Relaxed structures from a DFT study of the gas-phase ligand exchange RhCl(CO)2 + In(CH3)3 → Rh(CH3)(CO)2 + In(CH3)2Cl

They can include metastable forms and fragments. Learned potentials proposed many of the starting structures.

The products' complex (5 C, 1 Cl, 9 H, 1 In, 2 O and 1 Rh atoms, singlet), relaxed in ωB97X-D3(BJ):
19
pbc="F F F"
Rh -0.452 -0.466 1.533
C 1.029 0.135 2.69
O 1.909 0.489 3.314
C 0.122 -2.203 1.322
O 0.483 -3.27 1.13
Cl -1.057 1.843 1.151
In 0.371 0.741 -0.675
C 2.403 1.241 -0.247
H 2.954 0.34 0.064
H 2.429 1.966 0.581
H 2.911 1.678 -1.12
C -0.795 0.513 -2.438
H -1.035 -0.548 -2.598
H -0.259 0.894 -3.32
H -1.739 1.066 -2.323
C -2.06 -1.034 0.355
H -2.806 -1.327 1.119
H -1.941 -1.881 -0.338
H -2.466 -0.176 -0.199
